Simulation summary

the reaction MoO2Br2* → MoOBr2* + O* on Mo(110) precovered with 3.6 Br per nm², 1.12 nm² cell by RPBE//rev-vdW-DF2 (remark: the layer rearranges into a higher form than its reference, and a lower one may exist) => energy of the transition state relative to the gas-phase reactant -1.80 eV, energy of the transition state less that on the clean surface, both relative to the gas 1.18 eV
the reaction Ru(acac)3* → Ru(acac)2* + acac* on Ru(0001), acac: acetylacetonate by RPBE//rev-vdW-DF2 (remark: DFT didn't follow the whole path) => energy of the transition state relative to the gas-phase reactant 1.33 eV
Rh(acac)3* → Rh(acac)2* + acac* on H-precovered Rh(111) (5.1 H/nm²), 1.57 nm² cell, acac: acetylacetonate by rev-vdW-DF2 (remark: this method missed its lab check on clean surfaces' barriers; any barrier to entering the layer is left out; DFT didn't follow the whole path) => energy of the transition state relative to the gas-phase reactant -1.35 eV